Computed values

With r²SCAN, we obtain for the Mg₂P₃SbSi₂(111̄) surface in C2 a surface energy of 0.75 J/m2.

Calculations on the (131) surface of Ti3SiN in Cmcm with r²SCAN yield a surface energy of 2.27 J/m2.

With r²SCAN, we obtain for the (110) surface of Na3AlAs2 in Ibam a surface energy of 0.49 J/m2.

Calculations on the alpha-Ti(202̄1) surface in P6₃/mmc with r²SCAN yield a surface energy of 2.21 J/m2. Experiment gives Ti (P63/mmc) a mean surface energy of 1.7 J/m².

Calculations on the (102) surface of chalcopyrite LiGaTe2 in I-42d with r²SCAN yield a surface energy of 0.36 J/m2.

With r²SCAN, we obtain for the (10-14) surface of CaMnO2 in R-3m a surface energy of 0.72 J/m2.

Calculations on the ordered MgSe₀.₇₅S₀.₂₅(112̄3) surface in R3m with r²SCAN yield a surface energy of 0.71 J/m2.

With r2SCAN+rVV10, we obtain for the (11-5) surface of KLiZnO2 in C2/m a surface energy of 0.72 J/m2.

Calculations on the B₁₂KSm(111) surface in Fm3̄m with r²SCAN yield a surface energy of 2.01 J/m2.

With r²SCAN, we obtain for the (100) surface of BaTa2O6 in Pbam a surface energy of 0.88 J/m2.

Calculations on the Mo₂O₈Si(012) surface in P2/c with r²SCAN yield a surface energy of 0.22 J/m2.

Calculations on the orthorhombic Sb₂Se₃(301) surface in Pnma with r2SCAN+rVV10 yield a surface energy of 0.26 J/m2.

Calculations on the ordered MoTe₀.₅Se₁.₅(010) surface in Pbcm with r2SCAN+rVV10 yield a surface energy of 0.19 J/m2.

With r²SCAN, we obtain for the BrKO₄(121) surface in I4₁/a a surface energy of 0.40 J/m2.

Calculations on the Ca₃NP(100) surface in Pm3̄m with r2SCAN+rVV10 (remark: may be polar) yield a surface energy of 1.17 J/m2.

With r²SCAN, we obtain for the (210) surface of A15 Ta3Au in Pm-3n a surface energy of 2.58 J/m2.